Calculated properties

| Formula | Symmetry | Case | Functional | Remark | ΔVm (> 0 if the migration barrier rises under compression) [Å3] | Lowest slope of migration energy vs. tensile biaxial strain in the (001) plane among hop orientations [meV/%] | Biaxial strain sensitivity of the activation energy for migration, (001) plane, tension positive, signed maximum over orientations [meV/%] | (∂Em/∂ε)_min over orientations, uniaxial stress along [110], tension positive [meV/%] | (∂Em/∂ε)_max over orientations, uniaxial stress along [110], tension positive [meV/%] |
|---|---|---|---|---|---|---|---|---|---|
| cubic Sc2O3 | Ia-3 | F migration by the vacancy mechanism, path: the lowest for long-range travel, on O's site, paired with a vacancy of O, charge +1 | r2SCAN meta-GGA | a rival form or path lies close; not checked against measurements | 2.3 | -110 | 75 | -51 | 46 |